According to HSE12s, a (11-20)-oriented ordered InAs0.2Sb0.8 surface in #166 (6.3 Å thick layer) (remark: doubtful) has a mean density of states in a window of roughly ±0.2 eV centred on EF of 0.347 states/eV per atom.